Calculated properties

formula  space group  system  functional  remark  result
Si-Si bond oxidation by H2O2 in water (silicon cluster model Si(SiH3)2(OH)-SiH3)  -  no further explicit waters, etchant at 1 mol/L, one-step oxidation  ωB97M-V/SMD//B3LYP-D4  this method missed its lab check; a closed shell was kept, though an open one is lower; probably too high, as this functional overestimates saddles with a long O-O bond  Gibbs energy of the transition state relative to the separated reactants (2 Si-O bonds form, Si-Si breaks, O-O breaks and H transfer, 25 °C) 150.8 kJ/mol
bare TiN(100)  -  C atom (bonded to 2 C and N) of intact adsorbed aniline, coverage 0.86 per nm²  PBEsol ΔSCF on r2SCAN+rVV10 geometries  not checked against measurements  core-level C 1s binding-energy shift (relative to C bonded to N and 2 C in gaseous aniline, after adding the adsorbate-free surface's work function) -2.33 eV
Pd2Si (dipalladium silicide)  #189  r2SCAN structure  HSE06  -  mean Fermi velocity 9.09 ×10⁵ m/s
gas-phase reaction Si(CH3)2(N(CH3)2)2 + HOSiH2OSiH2OH → Si(CH3)2(N(CH3)2)(OSiH2OSiH2OH) + HN(CH3)2  -  path: proton relay through the neighboring OH; second reactant: a molecular model of a pair of neighbouring silanols; surface modeled: silica  r2SCAN-D4//ωB97X-D3(BJ)  not checked against measurements; the direct proton transfer may be lower; a far lower saddle may exist  activation enthalpy at 298 K (from separated reactants, singlet path) 51.4 kJ/mol
antipolar orthorhombic (Pbca) ZrO2  -  clamped to the polar phase's (001) plane at 0% biaxial strain, in its own lowest orientation  r2SCAN+rVV10  -  mean Bader charge of Zr 2.69 e; mean Bader charge of O -1.34 e
Ir (iridium)  #225  freestanding (111) thin film (t = 0.67 nm), 3 atomic layers, with 7.8 Cl atoms/nm² adsorbed in an ordered layer on the top face, 300 K, current along [10-1]  RPBE on rescaled r2SCAN geometries  not checked against measurements; the adsorbed atoms are so close that they probably repel and overlap  ballistic conductance per width 13.2 G₀/nm; ballistic conductance per cross-sectional area 1.52 ×10¹⁵ S/m²; ratio to the bulk's ballistic conductance per area 0.761; ratio to the bulk's conductivity (at the same constant relaxation time) 0.527; ratio to the clean film's ballistic conductance (along the same crystal direction) 0.732
(2×2)-O/Ru(0001) (0.25 ML, hcp hollow)  -  Si atom (bonded to F and 3 C) of intact adsorbed SiMe3F, coverage 0.99 per nm²  RPBE ΔSCF on r2SCAN+rVV10 geometries  its lab check passed, but had no case like this; the hole is probably overscreened in this small cell  core-level Si 2p3/2 binding energy (from the Fermi level, calibrated to one measured line) 101.60 eV
a-In–Ga–Zn–O with cation ratio In:Ga:Zn = 3:1:1  -  In atom (bonded to 6 O; 3.97 Å from the defect) at interstitial H (charge +1; as a hydroxyl; nearest metals In at 2.5 Å, Zn at 2.6 Å, In at 2.8 Å, In at 2.8 Å and Zn at 2.8 Å)  r2SCAN  such values missed their lab check, which had only other elements; a learned potential made the glass; includes a lasting rearrangement of the glass  quadrupole coupling C_Q of ¹¹⁵In -174 MHz; field-gradient asymmetry η 0.80
monoclinic hafnium dioxide  #14  Si_{Hf}-Si_{Hf} associate, charge -2, C1 symmetry, atom: the defect's Si with the longer distance to its nearest O, with 3 O as neighbours  r2SCAN  -  on-site force constant (stiffest axis, with all other atoms held) 21.1 eV/Å²; on-site force constant (middle axis, with all other atoms held) 16.8 eV/Å²; on-site force constant (softest axis, with all other atoms held) 14.6 eV/Å²
amorphous SiO2 with 4.1 OH per nm²  -  butylphosphonic acid adsorbed, 1.45 nm² cell  ωB97M-V//r2SCAN+rVV10  not checked against measurements; one patch of a glass that a learned potential made; the slab has a lower form  molecular adsorption energy (negative if bound) -1.57 eV
bare Mo(110) versus amorphous Si3N4 with surface densities of 4.3 nm⁻² NH2 and 4.3 nm⁻² NH  -  initial uptake of Mo(CO)6 after the inhibitor methanesulfonic acid (100 Pa; a layer with a one-molecule gap in each cell wherever it stays), precursor at 10 Pa  transition-state theory on r2SCAN+rVV10 (no better than guessing on published processes)  this method missed its lab check on sticking probabilities; first steps on ideal surfaces, not a film's selectivity; one patch of a glass that a learned potential made; the slab has a lower form; this approach missed its lab check on selectivity; uptake on Mo(110) may be too low; uptake on Si3N4 may be too high  log10 of the uptake rate on Mo(110) over that on Si3N4 (150 °C) 0.0; log10 of the uptake rate on Mo(110) over that on Si3N4 (250 °C) -0.6; log10 of the uptake rate on Mo(110) over that on Si3N4 (350 °C) -1.0
Al(C2H5)Cp adsorbed on Al/Rh-terminated RhAl(110)  -  -  r2SCAN+rVV10//rev-vdW-DF2  the same calculation in rev-vdW-DF2 missed its lab check  formation energy (against Al(s), CH4(g) and H2(g)) 5.20 eV
otherwise uncovered Si(001)-2×1 surface, one C atom buried just below the reacting site  -  reaction SiH3* → SiH2* + H* (decomposition of an adsorbed fragment; the group's H moves to a surface Si atom that is three or more bonds from its site, and its Si atom bonds to a surface Si atom that is two bonds from its site) at the two atoms of one dimer (Si-SiH3 and Si-H), 2.36 nm² cell  transition-state theory on RPBE//r2SCAN+rVV10  r2SCAN+rVV10 missed its lab check on barriers; a state with two lone dangling bonds may have a lower, spin-polarized form; the path was followed in a higher electronic state  log10 of the rate constant of crossing the barrier in s⁻¹ (400 °C) 4.1; log10 of the rate constant of crossing the barrier in s⁻¹ (600 °C) 5.9; log10 of the rate constant of crossing the barrier in s⁻¹ (800 °C) 7.0; log10 of the rate constant of crossing the barrier in s⁻¹ (1000 °C) 7.8
a-In–Ga–Zn–O with cation ratio In:Ga:Zn = 2:1:1  -  In atom (bonded to 5 O; 3.66 Å from the defect) at an O vacancy holding one H (charge -1; as H on metal; the missing O was bonded to 1 In and 2 Ga; nearest metals Ga at 1.8 Å, In at 2.1 Å, Ga at 2.7 Å, In at 3.2 Å and Zn at 3.3 Å)  LAK on r2SCAN geometries  such values missed their lab check, which had only other elements; a learned potential made the glass; it may ionize in a larger cell; metals trap two of the electrons, and in HSE06 such forms are almost never as stable as charge +1; includes a lasting rearrangement of the glass  quadrupole coupling C_Q of ¹¹⁵In 275 MHz
surface dissociation step CCCC(ad) → 2 C2(ad) on CoAl(110), Al/Co termination  -  -  r2SCAN+rVV10//rev-vdW-DF2  not checked against measurements; the program warned about an electronic state; the slab's lower magnetic state isn't used  reaction energy (each species adsorbed separately) 0.56 eV
gas-phase reaction Y(vinyl)3 → Y(vinyl)2 + vinyl  -  -  PBE0-D3(BJ)  not checked against measurements  bond dissociation enthalpy at 298 K 328.7 kJ/mol; reaction entropy at 298 K and 1 bar 176 J/(mol K)
the gas-phase reaction SiHMe(OEt)2 → SiHMe(OH)(OEt) + C2H4  -  -  transition-state theory on PBE0-D3(BJ)  not checked against measurements  log10 of the high-pressure rate constant in s⁻¹ (200 °C) -15.4; log10 of the high-pressure rate constant in s⁻¹ (300 °C) -10.4; log10 of the high-pressure rate constant in s⁻¹ (400 °C) -6.8
P on Se's site in free-standing monolayer SnSe (puckered)  -  -  rev-vdW-DF2  depends on the cell's size; such values missed their lab check  transition level above valence band (+1/0) -0.25 eV; transition level below conduction band (+1/0) 1.26 eV; transition level relative to the vacuum level (+1/0) -4.78 eV
gas-phase reaction Zr(NMe2)3(hfac) → Zr(NMe2)3 + hfac  -  hfac: hexafluoroacetylacetonato  a collision-limit estimate on ωB97M(2)//PBE0-D3(BJ)  not checked against measurements  log10 of an upper bound on the high-pressure rate constant in s⁻¹ (200 °C) -38.4; log10 of an upper bound on the high-pressure rate constant in s⁻¹ (300 °C) -28.0; log10 of an upper bound on the high-pressure rate constant in s⁻¹ (400 °C) -20.7
amorphous-phase InGaZnO4  -  Zn atom (neighbours O at 2.00, 2.01, 2.03, 2.03 and 2.17 Å; nearest metal In at 3.04 Å; 2.41 Å from the defect) at interstitial H (charge +1; as a hydroxyl; nearest metals Zn at 2.3 Å, Zn at 2.4 Å, Zn at 2.5 Å, In at 2.5 Å and In at 2.7 Å)  r2SCAN  such values missed their lab check; a learned potential made the glass  quadrupole coupling C_Q of ⁶⁷Zn 11.0 MHz; field-gradient asymmetry η 0.86
wurtzite Ga0.75Sc0.25N with Y on 8.33% of the cation sites  -  stress-free, one quasi-random Ga32Sc12Y4N48 cell, single domain  r2SCAN+rVV10  -  clamped-ion piezoelectric constant e33 -0.83 C/m²; internal-strain part of the piezoelectric constant e33 2.77 C/m²; clamped-ion elastic constant C33 354 GPa
exchange reaction RhCl(PF3)2(g) + SiH2Cl2(g) → RhH(PF3)2(g) + SiHCl3(g)  -  -  ωB97X-D3(BJ)  -  reaction entropy at 298 K and 1 bar 0.3 J/(mol K); zero-point contribution to the reaction enthalpy -3.0 kJ/mol
gas-phase dissociative attachment (e + Rh(OAc)3 → OAc + Rh(OAc)2⁻)  -  -  ωB97M-V//ωB97X-D3(BJ)  not checked against measurements  thermochemical threshold energy at 0 K 1.31 eV
W (110), bare  -  reaction SiH3(NiPr2) → SiH2(NiPr2)* + H* (SiH3(NiPr2) = (diisopropylamino)silane) at a full inhibitor layer of butanethiol (bound by BuSH → C4H9* + S* + ½ H2; 2.7 per nm²), 1.48 nm² cell, gas at 10 Pa  transition-state theory on r2SCAN+rVV10  not checked against measurements; a higher saddle may lie on the way; the inhibitors move aside, over an unknown barrier; with estimated vibrations  log10 of the net rate per site in s⁻¹, ignoring competing reactions (150 °C) 4.3; log10 of the net rate per site in s⁻¹, ignoring competing reactions (250 °C) 4.3; log10 of the net rate per site in s⁻¹, ignoring competing reactions (350 °C) 4.3